DFT results

Crystal	Symmetry	Case	Theory	Frequency below which heat is carried (50%) [cm-1]	Frequency below which heat is carried (90%) [cm-1]
ZnAl2SeS3	P1	at 300 K	DFT (r2SCAN)	47	82